First-principles data

SnGeSiO₆ (P312) ((0001) in-plane biaxial strain of -1.5%) was studied in N12, where its direction-averaged optical dielectric constant equals 3.900, its n∞ (orientational average) equals 1.975 and its refractive index difference ne − no equals -0.013.
Within PBEsol, Ag₂CdGeSe₂Te₂ (C2) (+0.5% uniaxial strain parallel to [010]) is found to have a minimum optical phonon frequency ω_min at the Γ point (imaginary modes negative) of 27.44 1/cm.
Within mBEEF, Sc₃HfAl₂C₂ (P3m1) is found to have a volume of 17.3 Å3/atom.
Ag₂ZrCl₆ (R-3) was studied in LDA, where its minimum optical phonon frequency ω_min at the Γ point (imaginary modes negative) equals 35.84 1/cm.